DFT results

* amorphous In-Zn-O with In:Zn = 5:1, In atom (bonded to 5 O at 2.06 to 2.21 Å) (the lower in coupling of 2 such), pristine, quenched model 5: LAK on r2SCAN geometries (remark: such values missed their lab check, which had only other elements; a learned potential made the glass) ¹¹⁵In C_Q 207 MHz
* InGaZnO$_4$ in the amorphous phase, In atom (neighbours O at 2.09, 2.15, 2.18, 2.20, 2.23 and 2.30 Å; nearest metal Ga at 3.01 Å; 2.77 Å from the defect) at interstitial H (charge +1; as a hydroxyl; nearest metals Ga at 2.5 Å, Ga at 2.5 Å, In at 2.8 Å, In at 2.8 Å and Ga at 3.2 Å): LAK on r2SCAN geometries (remark: such values missed their lab check, which had only other elements; a learned potential made the glass; includes a lasting rearrangement of the glass; the sign means little, as η is near 1) ¹¹⁵In C_Q -110 MHz, η (EFG) 0.97
* amorphous In-Ga-O with In:Ga = 1:5, In atom (bonded to 6 O at 2.08 to 2.36 Å), pristine, quenched model 4: r2SCAN with semicore states (remark: such values missed their lab check, which had only other elements; a learned potential made the glass) ¹¹⁵In C_Q -154 MHz
* amorphous In-Ga-Zn oxide (In:Ga:Zn = 3:1:2), In atom (bonded to 5 O; to 6 O without the defect; 2.46 Å from the defect) at an O vacancy (charge +2; the missing O was bonded to 4 In; nearest metals In at 2.3 Å, In at 2.4 Å, In at 2.5 Å, In at 2.6 Å and Ga at 3.5 Å): HSE06 on r2SCAN geometries (remark: such values missed their lab check, which had only other elements; a learned potential made the glass; the sign means little, as η is near 1) ¹¹⁵In C_Q -133 MHz
* amorphous In-Ga-Zn-O (In:Ga:Zn = 5:1:3), In atom (bonded to 5 O and 1 H; to 5 O without the defect; 2.34 Å from the defect) at an O vacancy with one H 2.4 Å away (charge -1; as H on metal; the missing O was bonded to 2 In, 1 Ga and 1 Zn; the metals nearest to the vacant site are In at 1.5 Å, In at 1.8 Å, Zn at 2.6 Å, Ga at 2.9 Å and Zn at 3.7 Å): LAK on r2SCAN geometries (remark: such values missed their lab check, which had only other elements; a learned potential made the glass; it may ionize in a larger cell; metals trap two of the electrons, and in HSE06 such forms are almost never as stable as charge +1; the sign means little, as η is near 1) ¹¹⁵In C_Q 127 MHz
* amorphous In-Ga-Zn-O (In:Ga:Zn = 2:3:1), In atom (bonded to 5 O; 3.22 Å from the defect) at interstitial H (charge +1; as a hydroxyl; nearest metals Ga at 2.3 Å, Ga at 2.6 Å, In at 2.6 Å, In at 3.0 Å and Ga at 3.0 Å): r2SCAN meta-GGA (remark: such values missed their lab check, which had only other elements; a learned potential made the glass) ¹¹⁵In C_Q 167 MHz, η (EFG) 0.87
* amorphous In-Ga-Zn-O (In:Ga:Zn = 4:2:3), In atom (bonded to 5 O; to 6 O without the defect; 2.18 Å from the defect) at an O vacancy with one H 3.5 Å away (charge -1; as H on metal; the missing O was bonded to 3 In and 1 Zn; the metals nearest to the vacant site are In at 1.9 Å, In at 2.2 Å, In at 2.2 Å, In at 2.4 Å and Zn at 2.9 Å): LAK on r2SCAN geometries (remark: such values missed their lab check, which had only other elements; a learned potential made the glass; it may ionize in a larger cell; metals trap two of the electrons, and in HSE06 such forms are almost never as stable as charge +1) ¹¹⁵In C_Q 192 MHz
* amorphous In-Ga-Zn-O (In:Ga:Zn = 1:2:1), In atom (bonded to 5 O; to 6 O without the defect; 2.31 Å from the defect) at an O vacancy holding one H (charge -1; as H on metal; the missing O was bonded to 2 In and 1 Ga; nearest metals Zn at 1.6 Å, Ga at 1.7 Å, In at 2.3 Å, In at 2.5 Å and In at 3.7 Å): LAK on r2SCAN geometries (remark: such values missed their lab check, which had only other elements; a learned potential made the glass; metals trap two of the electrons, and in HSE06 such forms are almost never as stable as charge +1; the sign means little, as η is near 1) ¹¹⁵In C_Q 56 MHz
* amorphous In-Ga-Zn-O (In:Ga:Zn = 2:1:2), In atom (bonded to 6 O; 3.95 Å from the defect) at an O vacancy holding one H (charge +1; as H on metal; the missing O was bonded to 1 In and 3 Zn; nearest metals Zn at 1.9 Å, Zn at 2.3 Å, Zn at 2.5 Å, In at 2.8 Å and Zn at 3.8 Å): r2SCAN meta-GGA (remark: such values missed their lab check, which had only other elements; a learned potential made the glass) ¹¹⁵In C_Q 128 MHz, η (EFG) 0.78
* amorphous In-Ga-O with In:Ga = 2:1, In atom (bonded to 6 O at 2.09 to 2.42 Å), pristine, quenched model 8: LAK on r2SCAN geometries (remark: such values missed their lab check, which had only other elements; a learned potential made the glass) ¹¹⁵In C_Q -231 MHz
* amorphous In-Zn oxide (In:Zn = 1:3), In atom (bonded to 6 O; 3.23 Å from the defect) at an O vacancy holding two H (charge 0; as two H on metals; the missing O was bonded to 1 In and 3 Zn; nearest metals In at 2.0 Å, Zn at 2.1 Å, Zn at 2.1 Å, Zn at 2.3 Å and In at 3.3 Å): r2SCAN meta-GGA (remark: such values missed their lab check, which had only other elements; a learned potential made the glass) ¹¹⁵In C_Q 192 MHz, η (EFG) 0.77
* amorphous In-Zn-O with In:Zn = 1:5, In atom (bonded to 5 O; 3.06 Å from the defect) at interstitial H (charge -1; as H on metal; nearest metals Zn at 1.7 Å, Zn at 1.7 Å, Zn at 2.1 Å, Zn at 2.6 Å and In at 3.1 Å): r2SCAN meta-GGA (remark: such values missed their lab check, which had only other elements; a learned potential made the glass; usually not the lowest form at this charge) ¹¹⁵In C_Q -252 MHz, η (EFG) 0.58
* amorphous In-Ga-Zn-O (In:Ga:Zn = 3:2:1), In atom (bonded to 5 O; to 6 O without the defect; 2.50 Å from the defect) at an O vacancy (charge +2; the missing O was bonded to 4 In; nearest metals In at 2.2 Å, In at 2.4 Å, In at 2.5 Å, In at 2.5 Å and In at 3.0 Å): HSE06 on r2SCAN geometries (remark: such values missed their lab check, which had only other elements; a learned potential made the glass) ¹¹⁵In C_Q -314 MHz
* amorphous In-Ga-Zn-O (In:Ga:Zn = 2:1:3), In atom (bonded to 5 O; 2.61 Å from the defect) at an O vacancy with two H 3.6 and 3.9 Å away (charge +2; as one H on metal and a hydroxyl; the missing O was bonded to 1 In and 3 Zn; the metals nearest to the vacant site are Zn at 1.7 Å, Zn at 2.2 Å, Zn at 2.2 Å, In at 2.5 Å and Zn at 3.0 Å): r2SCAN meta-GGA (remark: such values missed their lab check, which had only other elements; a learned potential made the glass) ¹¹⁵In C_Q -220 MHz, η (EFG) 0.56
* amorphous In-Ga-O with In:Ga = 1:2, In atom (neighbours O at 2.08, 2.08, 2.11, 2.12 and 2.24 Å; nearest metal Ga at 2.91 Å; 2.49 Å from the defect) at an O vacancy (charge +2; the missing O was bonded to 2 In and 1 Ga; nearest metals Ga at 2.2 Å, In at 2.5 Å, Ga at 2.5 Å, In at 2.9 Å and In at 3.5 Å): LAK on r2SCAN geometries (remark: such values missed their lab check, which had only other elements; a learned potential made the glass; the sign means little, as η is near 1) ¹¹⁵In C_Q -204 MHz, η (EFG) 0.92
* amorphous In-Ga-Zn-O (In:Ga:Zn = 3:1:1), In atom (bonded to 6 O at 2.05 to 2.45 Å), pristine, quenched model 5: LAK on r2SCAN geometries (remark: such values missed their lab check, which had only other elements; a learned potential made the glass) ¹¹⁵In C_Q -396 MHz
* amorphous In-Zn-O with In:Zn = 1:1, In atom (bonded to 6 O; 3.96 Å from the defect) at interstitial H (charge -1; as H on metal; nearest metals Zn at 1.6 Å, Zn at 1.7 Å, In at 3.3 Å, Zn at 3.5 Å and In at 3.6 Å): HSE06 on r2SCAN geometries (remark: such values missed their lab check, which had only other elements; a learned potential made the glass; usually not the lowest form at this charge) ¹¹⁵In C_Q -306 MHz
* In$_2$O$_3$ in the amorphous phase, In atom (neighbours O at 2.06, 2.14, 2.16 and 2.18 Å; H at 1.88 Å; nearest metal In at 3.21 Å; 1.88 Å from the defect) at an O vacancy holding one H (charge +1; as H on metal; the missing O was bonded to 4 In; nearest metals In at 1.9 Å, In at 2.2 Å, In at 2.2 Å, In at 2.7 Å and In at 3.4 Å): r2SCAN meta-GGA (remark: such values missed their lab check, which had only other elements; a learned potential made the glass) ¹¹⁵In C_Q 176 MHz, η (EFG) 0.12
* amorphous In-Zn-O with In:Zn = 1:2, In atom (bonded to 5 O; 2.75 Å from the defect) at interstitial H (charge +1; as a hydroxyl; nearest metals Zn at 2.4 Å, Zn at 2.5 Å, Zn at 2.6 Å, In at 2.7 Å and Zn at 3.0 Å): LAK on r2SCAN geometries (remark: such values missed their lab check, which had only other elements; a learned potential made the glass) ¹¹⁵In C_Q 178 MHz
* amorphous In-Ga-Zn-O (In:Ga:Zn = 10:1:1), In atom (bonded to 6 O at 2.13 to 2.30 Å), pristine, quenched model 7: LAK on r2SCAN geometries (remark: such values missed their lab check, which had only other elements; a learned potential made the glass) ¹¹⁵In C_Q 208 MHz
* amorphous In-Ga-Zn oxide (In:Ga:Zn = 5:1:6), In atom (bonded to 5 O at 2.03 to 2.52 Å), defect-free, quenched sample 7: LAK on r2SCAN geometries (remark: such values missed their lab check, which had only other elements; a learned potential made the glass) ¹¹⁵In C_Q 246 MHz
* amorphous In-Ga-O with In:Ga = 3:1, In atom (bonded to 6 O at 2.10 to 2.32 Å), pristine, quenched model 8: r2SCAN with semicore states (remark: such values missed their lab check, which had only other elements; a learned potential made the glass) ¹¹⁵In C_Q 191 MHz
* amorphous In-Zn-O with In:Zn = 2:1, In atom (bonded to 5 O; 3.29 Å from the defect) at interstitial H (charge -1; as H on metal; nearest metals Zn at 1.6 Å, Zn at 2.4 Å, In at 2.7 Å, In at 3.3 Å and In at 3.4 Å): HSE06 on r2SCAN geometries (remark: such values missed their lab check, which had only other elements; a learned potential made the glass; usually not the lowest form at this charge) ¹¹⁵In C_Q 210 MHz
* amorphous In-Ga-Zn-O (In:Ga:Zn = 4:1:1), In atom (bonded to 6 O; to 5 O without the defect; 2.66 Å from the defect) at an O vacancy (charge +2; the missing O was bonded to 2 In and 1 Ga; nearest metals In at 2.0 Å, Ga at 2.1 Å, In at 2.7 Å, Zn at 3.1 Å and Ga at 3.1 Å): LAK on r2SCAN geometries (remark: such values missed their lab check, which had only other elements; a learned potential made the glass) ¹¹⁵In C_Q -263 MHz
* amorphous In-Ga-Zn-O (In:Ga:Zn = 1:4:1), In atom (bonded to 6 O; 3.58 Å from the defect) at an O vacancy (charge 0; the missing O was bonded to 1 Ga and 2 Zn; nearest metals Zn at 1.5 Å, Ga at 1.7 Å, Zn at 1.9 Å, Ga at 3.2 Å and In at 3.6 Å): r2SCAN meta-GGA (remark: such values missed their lab check, which had only other elements; a learned potential made the glass; includes a lasting rearrangement of the glass) ¹¹⁵In C_Q -116 MHz, η (EFG) 0.23
* amorphous In-Ga-O with In:Ga = 1:1, In atom (bonded to 5 O at 2.07 to 2.25 Å) (the higher in coupling of 2 such), pristine, quenched model 8: LAK on r2SCAN geometries (remark: such values missed their lab check, which had only other elements; a learned potential made the glass) ¹¹⁵In C_Q 300 MHz